Computed values

At the PBEsol level, PdBaSeS (space group P2₁/m) shows an isotropic aggregate VS of 1.688 km s⁻¹ and a Debye temperature from elastic constants of 190.3 K.
At the r2SCAN level, Sr₄SiGeO₈ (space group Cmmm) shows an average volume per atom of 12.5 Å3/atom.
At the PBEsol level, the scandium nickel platinum selenide Sc₄Ni₃PtSe₁₄ (space group R3̄m) shows an excess enthalpy over a mechanical mixture of Fd3̄m Sc₂Ni₂Se₇ and Fd3̄m Sc₂Pt₂Se₇ of 3.674 meV/atom.
According to PBEsol, Al₃InP₃Sb (space group R3m) has a hole conductivity effective mass (directional harmonic mean) of 0.261 m_0, a shear modulus (VRH average) of 36.65 GPa, a Hill Young's modulus EH of 93.72 GPa, an elastic stiffness c11 of 125.8 GPa and an elastic stiffness c12 of 45.34 GPa.
According to BEEF-vdW, the (001) surface of LaRhIn2 (space group Cmcm) (15.8 Å film) (remark: doubtful: it includes the strain energy of another functional's geometry) has a surface energy σ of 1.02 J m⁻².
According to HISS, the intermetallic CeIr₂Sn₂(100) surface (space group P4/nmm) (4.4 Å film) has a net spin moment of 0.22 μB per atom.
At the SevenNet-l3i5 (machine-learned potential) level, a (001) slab of tantalum niobium germanide TaNbGe (space group Pnma) (4.2 Å film) shows a surface energy σ of 1.94 J m⁻².
According to r2SCAN, a neutral Se vacancy defect (site 1 of 5) in Sc₂Ge₂Se₅ (space group Cm) (36-atom cell) has a mean radial displacement of the defect's first coordination shell (positive outward) of -0.104 Å and a greatest distance moved by any host atom of 0.671 Å.
According to HSE06, the (11-20) surface of BaPdInGa (space group R3m) (6.7 Å film) (remark: doubtful: it includes the strain energy of another functional's geometry) has a surface energy σ of 0.63 J m⁻².
According to PET-OMat-S (machine-learned potential), the beta-NaFeO2-type SnMgN₂(100) surface (14.8 Å film) has a surface energy σ of 1.51 J m⁻².
At the PBEsol level, HfTi2V2N5 (space group I4/mmm) shows a minimum optical phonon frequency ω_min at the Γ point (imaginary modes negative) of 101.3 1/cm.
According to HSEsol, PtY₈Se₃S₄ (space group R3̄m) has an average DOS within approximately ±0.4 eV of the Fermi level of 0.387 states/eV per atom.
According to r2SCAN, a film, in (110) orientation, of intermetallic Ti₂TaMo₃ (about 9 Å thick) has an average DOS within approximately ±0.2 eV of the Fermi level of 0.928 states/eV per atom.
At the r²SCAN+SOC level, the intermetallic Ga₂Sn₂Bi(100) surface (space group P4/mbm) (12.8 Å film) (remark: doubtful: it includes the strain energy of another functional's geometry) shows a surface energy σ of 0.38 J m⁻².
According to rVV10, Cr₂Te₂BrI (space group Pmm2) has a heat of formation of -0.46 eV atom⁻¹.
At the PBEsol level, a neutral Pd vacancy defect (12-fold site) in strontium palladium phosphide SrPd₃P (space group C2/m) (30-atom cell) shows an average DOS within approximately ±0.4 eV of the Fermi level of 0.418 states/eV per atom.
At the r2SCAN level, a C atom occupying a N lattice site (site 1 of 4) in hafnium zirconium nitride HfZr₆N₇ (space group I4/mmm) (14.3% C) shows an average DOS within approximately ±0.4 eV of the Fermi level of 0.295 states/eV per atom.
At the HSE06 level, the TmNaS₂O₈(010) surface (space group P2₁/m) (3.4 Å film) shows an E_vac − E_CBM of 4.59 eV.
According to HSE06, a S atom occupying a N lattice site in WNb₂CN₂ (space group P6̄m2) (1 in 8) has a substitutional energy of 2.11 eV.
At the PBEsol level, an Al atom occupying a Sn lattice site in SnGe₄SSe₄ (space group R3m) (1 in 4) shows a substitutional energy of 0.28 eV.
At the r²SCAN+rVV10 level, a neutral H interstitial in BaZrSiO5 (space group C2/c) (32-atom cell, from the pure elements) shows an E_form of 2.44 eV.
At the r2SCAN level, a Zn atom occupying a Pt lattice site (next to 6 Pd and 6 Pt) in intermetallic YPt₂Pd₃ (space group C2/m) (1 in 12) shows an average DOS within approximately ±0.4 eV of the Fermi level of 0.707 states/eV per atom.
According to HISS, a two-dimensional crystal of iron copper oxide FeCuO (space group P4/nmm) (1 layer) (remark: not the ground state; doubtful: the cells may be in different spin or electronic states, so their differences needn't come from the stated change) has a net spin moment of 1.34 μB per atom.
At the HISS level, a two-dimensional crystal of ScOCl (space group Pmmn) (2 layers) shows a computed E_gap of 6.88 eV.